Within r²SCAN, Sc2PtAl3 (R-3m) is found to have an orbital-resolved DOS at E_F for Sc 3d (eV⁻¹ per Sc atom) of 1.19, an orbital-resolved DOS at E_F for Pt 5d (eV⁻¹ per Pt atom) of 0.25 and an orbital-resolved DOS at E_F for Al 3p (eV⁻¹ per Al atom) of 0.25.
the thallium vanadium chloride TlV2Cl8 (C2/m) was studied in r2SCAN+U+rVV10, where its saturation magnetisation μ_0M_s equals 0.11 T and its spin polarisation P(E_F) equals 100 %.
Within r²SCAN, the nickel iridium zinc boride Ni2IrZnB (P4/mmm) is found to have an optical dielectric constant (real part, 633 nm) of -4.7 and an imaginary dielectric function ε_2(633 nm) of 21.
Within r²SCAN, intermetallic Sc4MgIr2Cu (R-3m) is found to have a bare intraband plasma frequency ħω_p of 3.63 eV, a smallest principal Drude plasma energy ħω_p of 3.39 eV, a lowest plasmon frequency of 13.50 eV, a solar absorptance of an opaque sample of 49 %, a visible light transmittance of a 10 nm film of 38 % and a width of the hyperbolic frequency range of 0.00 eV.